bare Ru(0001), reaction HfCp2Cl2 → Hf(C5H5)2Cl* + Cl* (HfCp2Cl2 = dichlorobis(cyclopentadienyl)hafnium), 1.01 nm² cell by r2SCAN+rVV10 (remark: other bonds change too) -> Bader partial charge on the reacting Ru atom in the transition-state structure -0.12 e, Bader partial charge on the reacting Hf atom in the transition-state structure 2.00 e, Bader partial charge on the reacting Cl atom in the transition-state structure -0.58 e